* AuNa3O2 (Ibam, No. 72): r2SCAN meta-GGA ε∞ (r2SCAN) 4.04